DFT results

| Crystal | Symmetry | System | Method | Remark | Result |
|---|---|---|---|---|---|
| tetragonal TaVSe5 | I4mm | external pressure of 1 GPa | vdW-DF-cx | - | electronic density of states near the Fermi level (within about 0.2 eV) 0.631 states/eV per atom; near-EF spin polarization 6.88 % |
| LaYAu2Bi4 | P4mm | - | GGA-PBE | - | electronic density of states near the Fermi level (within about 0.2 eV) 0.437 states/eV per atom |
| hexagonal WPtS4 | P-6m2 | (0001) biaxial strain, ε∥ = +2%, ε⊥ = 0 | GFN1-xTB (tight binding) | - | electronic density of states near the Fermi level (within about 0.2 eV) 0.601 states/eV per atom; strain energy per atom 4.029 meV/atom; ⟨σ∥⟩ (tension positive) 2.183 GPa |
| IrO2 | P42/mnm | at 4 GPa | vdW-DF2 | - | electronic density of states near the Fermi level (within about 0.2 eV) 0.557 states/eV per atom |
| Nb | Im-3m | - | PW91 | - | electronic density of states near the Fermi level (within about 0.2 eV) 1.544 states/eV per atom; average Fermi velocity 5.505 10⁵ m/s |
| trigonal ordered NbS0.5SeTe0.5 | P3m1 | ε_biax = -0.5% in the (0001) plane | LDA | - | electronic density of states near the Fermi level (within about 0.2 eV) 0.972 states/eV per atom |
| orthorhombic Cu3PAs | Pmm2 | - | GGA-PBE | - | electronic density of states near the Fermi level (within about 0.2 eV) 0.526 states/eV per atom; Hill shear modulus 13.58 GPa; VRH Young's modulus 38.65 GPa |
| hexagonal ordered Hf0.5Ti0.5N | P-6m2 | ε_biax = -3% in the (10-10) plane | GGA-PBEsol | - | electronic density of states near the Fermi level (within about 0.2 eV) 0.669 states/eV per atom; near-EF spin polarization 9.37 %; maximum atom-resolved spin moment 0.287 μB; ⟨σ∥⟩ (tension positive) -20.71 GPa |
| hexagonal Au2AlSn | P-6m2 | - | WC | - | electronic density of states near the Fermi level (within about 0.2 eV) 0.283 states/eV per atom; average Fermi velocity 10.76 10⁵ m/s |
| WSiC2 | P3m1 | - | LDA | - | electronic density of states near the Fermi level (within about 0.2 eV) 0.264 states/eV per atom; average Fermi velocity 4.638 10⁵ m/s |
| cubic PdSe | F-43m | - | SCAN | - | electronic density of states near the Fermi level (within about 0.2 eV) 0.871 states/eV per atom; average Fermi velocity 6.471 10⁵ m/s |
| β-tin Si | I4_1/amd | ε_biax = +1% in the (001) plane | GFN1-xTB (tight binding) | - | electronic density of states near the Fermi level (within about 0.2 eV) 0.535 states/eV per atom; average Fermi velocity 8.028 10⁵ m/s; strain energy per atom 1.370 meV/atom; ⟨σ∥⟩ (tension positive) 0.978 GPa |
| orthorhombic LaBiN2Br2 | Pmm2 | - | PBE+D3(BJ) | doubtful | electronic density of states near the Fermi level (within about 0.2 eV) 0.420 states/eV per atom |
| trigonal CoNiTe2 | P-3m1 | - | LDA | - | electronic density of states near the Fermi level (within about 0.2 eV) 0.799 states/eV per atom; average Fermi velocity 3.310 10⁵ m/s |
| tetragonal Hf2Ir3Pt3B2 | P4mm | - | r²SCAN | - | electronic density of states near the Fermi level (within about 0.2 eV) 0.357 states/eV per atom |
| hexagonal MoZrN2 | P-6m2 | - | WC | - | electronic density of states near the Fermi level (within about 0.2 eV) 0.510 states/eV per atom; average Fermi velocity 2.594 10⁵ m/s |
| tetragonal RhRuAl2 | P4/mmm | in the RhCoAl2 lattice | GGA-PBE | - | electronic density of states near the Fermi level (within about 0.2 eV) 0.371 states/eV per atom; average Fermi velocity 6.208 10⁵ m/s |
| tetragonal Fe6CoNi | P4/mmm | in the Fe6PtNi lattice | LDA | - | electronic density of states near the Fermi level (within about 0.2 eV) 0.885 states/eV per atom; near-EF spin polarization -51.81 %; maximum atom-resolved spin moment 2.639 μB |
| rhombohedral GaSbSTe2 | R3m | - | GGA-PBEsol | - | electronic density of states near the Fermi level (within about 0.2 eV) 0.528 states/eV per atom |
| CuAlTe2 | Amm2 | - | r2SCAN+rVV10 | - | electronic density of states near the Fermi level (within about 0.2 eV) 0.211 states/eV per atom; average Fermi velocity 9.179 10⁵ m/s |
| TiS | P-6m2 | - | PW91 | doubtful | electronic density of states near the Fermi level (within about 0.2 eV) 0.205 states/eV per atom |
| trigonal ordered In0.5Ga0.5SbN2 | P3m1 | - | GGA-PBE | - | electronic density of states near the Fermi level (within about 0.2 eV) 0.240 states/eV per atom |
| rhombohedral W2CGe | R-3m | - | GGA-PBEsol | - | electronic density of states near the Fermi level (within about 0.2 eV) 0.660 states/eV per atom; average Fermi velocity 4.249 10⁵ m/s |
| AuCu3-type YIn3 | - | - | LDA | - | electronic density of states near the Fermi level (within about 0.2 eV) 0.471 states/eV per atom |
| orthorhombic MnFe2 | Cmmm | (001) biaxial strain, ε∥ = +1.5%, ε⊥ = 0 | GGA-PBE | - | electronic density of states near the Fermi level (within about 0.2 eV) 1.132 states/eV per atom; near-EF spin polarization 50.20 %; maximum atom-resolved spin moment 2.324 μB; strain energy per atom 7.470 meV/atom; ⟨σ∥⟩ (tension positive) 6.888 GPa |
| monoclinic AgCu4NiSn2 | Pm | ε_biax = +0.8% in the (010) plane | r²SCAN | - | electronic density of states near the Fermi level (within about 0.2 eV) 0.331 states/eV per atom; strain energy per atom 0.656 meV/atom; ⟨σ∥⟩ (tension positive) 1.138 GPa |
| Ni4GeSi3 | Pm | +1.5% uniaxial strain along [001] | LDA | - | electronic density of states near the Fermi level (within about 0.2 eV) 0.283 states/eV per atom; strain energy per atom 1.369 meV/atom; uniaxial tensile stress (negative in compression) 2.242 GPa |
| TiWCu2 | Pmm2 | - | SCAN | - | electronic density of states near the Fermi level (within about 0.2 eV) 0.759 states/eV per atom; average Fermi velocity 3.872 10⁵ m/s |
| B2 TiCo | Pm-3m | -2.25% [111] uniaxial strain | LDA (VWN) | doubtful | electronic density of states near the Fermi level (within about 0.2 eV) 1.384 states/eV per atom; average Fermi velocity 3.193 10⁵ m/s |
| tetragonal NbW2Mo | P4mm | - | r²SCAN | - | electronic density of states near the Fermi level (within about 0.2 eV) 0.412 states/eV per atom; average Fermi velocity 7.844 10⁵ m/s |
| Pt6InAl | P4/mmm | at 1.5 GPa | GGA-PBEsol | - | electronic density of states near the Fermi level (within about 0.2 eV) 0.708 states/eV per atom |
| tetragonal Ca2CuBiO4 | P4/mmm | - | PBE+D3(BJ) | - | electronic density of states near the Fermi level (within about 0.2 eV) 0.200 states/eV per atom |